compound, space group, case, method, remark, result
"near-interfacial V_O defect with one N atom added, a-HfO2 on a-InGaZn4O7", -, "z = 1.8 Å into amorphous InGaZn4O7, with z = 0 at interface 1", HSE06 hybrid DFT, one site in one model; the defect moves or rebonds away from this site, "integrated spin density in charge state +5 0.00 μ_B; shortest bond distance from the N atom, to a neighbouring O, charge state +5 1.212 Å; atomic charge of N in the intrinsic atomic orbital basis, charge state +5 0.35 e"
bixbyite scandia, -, "complex formed by a vacancy on the oxygen sublattice and fluorine substituting for oxygen, charge state -3", r2SCAN meta-GGA, leaves out electrons in basins with no nucleus, "QTAIM charge of a single Sc atom 1.4 Å away from the defect centre 1.36 e; QTAIM charge of a single O atom 2.0 Å away from the defect centre -1.42 e; QTAIM charge of a single Sc atom 2.8 Å away from the defect centre 2.06 e; Bader charge of one Sc atom 2.9 Å from the defect center (3rd highest of 3 distinct values at that distance) 1.72 e; net Bader charge on a single Sc atom 2.9 Å from the defect centre, 2nd highest in value among 3 inequivalent sites there 1.85 e; Bader atomic charge of a single scandium atom located 2.9 Å from the centre of the defect, ranked highest by value of 3 types at that distance 2.06 e"
SiO2 on the polar faces of GaN, -, "O vacancy (charge +2; 1.7 Å into the amorphous SiO2 from the interface at the N face (000-1) of GaN; nearest its centre are O at 0.8 Å, Si at 1.5 Å and Ga at 1.8 Å) in a stack", PBEsol on HSE06 geometries, atoms' shifts narrowly missed their lab check; one small model of the interface; atoms move off their sites, "defect-induced O 1s core-level binding-energy shift without final-state effects, for an individual atom 0.8 Å from the defect centre 3.73 eV; defect-induced Si 2p core-level binding-energy shift without final-state effects, for an individual atom 1.5 Å from the defect centre 2.14 eV; defect-induced Ga 2p core-level binding-energy shift without final-state effects, for an individual atom 1.8 Å from the defect centre 2.63 eV; defect-induced O 1s core-level binding-energy shift without final-state effects, for an individual atom 2.2 Å from the defect centre 1.63 eV; defect-induced O 1s core-level binding-energy shift without final-state effects, for an individual atom 2.3 Å from the defect centre 2.90 eV; defect-induced Si 2p core-level binding-energy shift without final-state effects, for an individual atom 2.6 Å from the defect centre 2.01 eV"
a-InGaZnO4 at a low density of 5.24 g/cm³, -, "O atom (bonded to 2 In and 2 Zn; 3.36 Å from the defect) at an O vacancy with one H 3.7 Å away (charge -1; as H on metal; the missing O was bonded to 1 In and 2 Zn; the metals nearest to the vacant site are In at 1.7 Å, Zn at 1.8 Å, Zn at 1.9 Å, Zn at 2.5 Å and Zn at 3.2 Å)", LAK on r2SCAN geometries, "such values missed their lab check; a learned potential made the glass; metals trap two of the electrons, and in HSE06 such forms are almost never as stable as charge +1", ¹⁷O quadrupolar coupling constant C_Q 1.87 MHz
amorphous In-Ga-Zn oxide (In:Ga:Zn = 2:3:1), -, "O atom (bonded to 1 In and 2 Ga; 3.63 Å from the defect) at interstitial H (charge -1; as a hydroxyl; nearest metals Zn at 2.2 Å, In at 2.4 Å, In at 2.6 Å, In at 2.8 Å and Ga at 3.3 Å)", r2SCAN meta-GGA, "such values missed their lab check; a learned potential made the glass; metals trap two of the electrons, and in HSE06 such forms are almost never as stable as charge +1", ¹⁷O quadrupolar coupling constant C_Q 5.67 MHz; asymmetry parameter η of the electric field gradient tensor 0.25
periclase (magnesium oxide), -, "complex formed by nitrogen substituting for oxygen and nitrogen substituting for oxygen, charge +1, spin 1/2, about D2h symmetry, nucleus: Mg with 4 O at 1.95 to 2.20 Å and 2 N at 1.97 Å, 1.97 Å from the atom with the most spin, mean of 2 alike", DD-PBE0 on HSE06 geometries, this charge is never the stable one, ²⁵Mg quadrupolar coupling constant C_Q 16.2 MHz; atomic spin population (Voronoi partitioning) -0.003 electrons
Al(CH3)2F on Pt(111), -, -, detailed balance with unit sticking on r2SCAN+rVV10//rev-vdW-DF2, the same calculation in rev-vdW-DF2 missed its lab check on binding energies; a bond is so stretched that an adsorbate may be little more than its pieces, log10(k_d/s⁻¹) for desorption at 200 °C -11.8; log10(k_d/s⁻¹) for desorption at 300 °C -6.6; log10(k_d/s⁻¹) for desorption at 400 °C -2.9
"Cl-covered Rh(100) at a coverage of 3.5 Cl atoms/nm², starting from the clean surface", -, surface area of 1.15 nm² per cell, r2SCAN+rVV10, its electronic state is in doubt, mean atoms-in-molecules (AIM) charge by Bader partitioning for added Cl with Rh coordination number 4 -0.44 e; ⟨d(Cl–Rh)⟩ for added Cl bonded to 4 Rh 2.499 Å
amorphous In-Zn oxide (In:Zn = 5:1), -, "In atom (bonded to 6 O; 2.18 Å from the defect) at an O vacancy (charge +2; the missing O was bonded to 4 In; nearest metals In at 2.2 Å, In at 2.2 Å, In at 2.4 Å, In at 2.4 Å and In at 3.0 Å)", HSE06 on r2SCAN geometries, "such values missed their lab check, which had only other elements; a learned potential made the glass", ¹¹⁵In quadrupole coupling C_Q (eQV_zz/h) -163 MHz
copper dialuminide, "I4/mcm, tetragonal", "freestanding 0.8-nm-thick (100)-oriented thin film, 8-layer slab, Al-terminated on both sides, outermost Al–Al interlayer spacing 1.09 Å before relaxation, ordered O adlayer on the top surface at 3.5 atoms/nm²", RPBE on rescaled r2SCAN geometries, partly reconstructed from the ideal cut, N(E_F) per atom of the conductor 0.283 states/(eV atom)
gas-phase ligand-exchange reaction SnHCl + BH3 → SnH2 + BH2Cl, -, -, ωB97X-D3(BJ), -, d(Sn–H) of the new bond in the first product 1.76 Å; MBO of the newly formed Sn–H bond in product 1 0.97; charge on Sn in the first product from Hirshfeld population analysis 0.28 e
β-silicon nitride, "P63/m, hexagonal", "complex formed by magnesium substituting for silicon and carbon substituting for nitrogen, charge 0, spin 1/2, on the N site with 3 Si at a mean 1.73 Å, about C1 symmetry, nucleus: N with 3 Si at 1.71 to 1.72 Å, 2.56 Å from the atom with the most spin", DD-PBE0 on HSE06 geometries, -, isotropic ¹⁴N hfcc 3.60 MHz; dipolar hyperfine coupling T of ¹⁴N (A∥ = A_iso + 2T) 2.56 MHz; e²Qq/h (¹⁴N) -1.91 MHz; atomic spin population (Voronoi partitioning) 0.043 electrons
BN, F-43m, "Si on B's site next to a vacancy of B, charge +1, spin 3/2, about Cs symmetry, nucleus: B with 4 N at 1.53 to 1.58 Å, 1.53 Å from the atom with the most spin", HSE06 hybrid DFT, -, boron-11 quadrupole coupling constant (QCC) 0.26 MHz; η_Q 0.47; atomic spin population (Voronoi partitioning) -0.003 electrons; l = 0 projected spin population in the atom's PAW sphere -0.004 electrons; net p-electron spin within the atom's projector augmented-wave sphere -0.010 electrons
titanium nitride, "Fm-3m, cubic", "close-packed B-type step (triangular microfacet) on the Ti-terminated (111) surface, step one layer high on the unreconstructed (553) vicinal surface (terrace width 11.2 Å), edge termination lowest in PBEsol energy at midway μ, least-coordinated atom Ti, 3-fold, N-rich by 0.67 atoms per period relative to bulk and terrace stoichiometry, 4-fold-coordinated Ti (neighbours within 2.53 Å)", GGA-PBEsol, -, z − z_bulk (z along the outward normal of the vicinal surface) -0.06 Å; average bond length change relative to bulk -2.4 %; centre of gravity of the occupied d states referenced to the Fermi energy -2.89 eV
a-Ga-Zn-O (cation ratio Ga:Zn = 1:5), -, "Zn atom (with a share of the trapped electrons; neighbours O at 2.03, 2.04 and 2.08 Å; nearest metal Ga at 2.48 Å; 2.61 Å from the defect) at interstitial H (charge -1; as a hydroxyl; nearest metals Zn at 2.4 Å, Zn at 2.5 Å, Zn at 2.5 Å, Zn at 2.6 Å and Ga at 2.8 Å)", r2SCAN meta-GGA, "such values missed their lab check; a learned potential made the glass; metals trap two of the electrons, and in HSE06 such forms are almost never as stable as charge +1; includes a lasting rearrangement of the glass", C_Q(⁶⁷Zn) -16.1 MHz; asymmetry parameter η of the electric field gradient tensor 0.65
Mo, Im-3m, "Ti-F pair (Ti on Mo's site and F off-centre on a vacant Mo site), 108-site supercell", RPBE on rescaled r2SCAN geometries, "not checked against measurements; may include binding to the vacancy beside F; only an order of magnitude, with no vibrational entropy", "log₁₀ K_eq for the pairing reaction X + Y ⇌ XY at 100 °C (dilute limit, concentrations normalized per host atom) 5.6; log₁₀ K_eq for the pairing reaction X + Y ⇌ XY at 400 °C (dilute limit, concentrations normalized per host atom) 3.4"